Computed values

formula, space group, case, theory, remark, result, lab value
Sr2HfTiO6, I4/m, "(100) surface, 5.6 Å film", PBEsol, -, mean nearest-neighbour distance 2.005 Å; separation of the film's two opposite outermost atomic planes 4.742 Å; separation of the closest pair of atoms 1.764 Å, -
ordered W0.5Mo0.5Te2, Pmn21, "ultrathin sheet, 2 layers", rev-vdW-DF2, -, average DOS within approximately ±0.2 eV of the Fermi level 0.191 states/eV per atom, -
Al1 O3 Sc1, R32, "F-on-O substitution (next to 2 Al), 16.7% F", WC, -, total spin moment ms of the cell 1 μB; largest local magnetic moment (spin contribution) 0.335 μB, -
Bi1 Sb3 Te6, P1, "neutral Te vacancy (site 4 of 6), 30-atom cell, from the pure elements", PBE+D3(BJ), doubtful, formation energy E_f 1.5 eV, -
Zn3SSeTe, P3m1, "neutral Zn vacancy (next to 1 S and 3 Se), 36-atom cell", r²SCAN+rVV10, "doubtful: the moment doesn't fit the electron count, so bands are partly filled on this k-mesh", calculated widest gap in the density of states around EF 1.274 eV; calculated E_LUMO − E_HOMO 0.000 eV, -
Ba2TiSnO6, Fm-3m, -, rigid-ion Morse (force field), -, atomic volume 13 Å³ per atom, -
fcc Ca(110) surface, Fm-3m, 9.8 Å film, r2SCAN, -, work function 2.9 eV, Ca (Fm-3m): work function 2.8 eV (average of many determinations)
N-phase NaNbO3(11-20) surface, -, 10.8 Å film, LDA, -, surface formation energy 1.2 J/m², -
B2 Mn1, P6/mmm, "neutral O interstitial defect, 24-atom cell", PBEsol, doubtful, largest local magnetic moment (spin contribution) 2.364 μB, -
Ba1 Si2(110) surface, I41/amd, 5.0 Å film, PBE, -, work function 2.7 eV, -
rutile HfO2, -, "C-on-O substitution, 1 in 16", HSE06, doubtful, calculated widest gap in the density of states around EF 1.285 eV, "undoped HfO2 (monoclinic, P21/c): band gap 5.8 eV"
C1 Hf3 N2, P21/m, -, PBEsol, -, average DOS within approximately ±0.4 eV of the Fermi level 0.252 states/eV per atom, -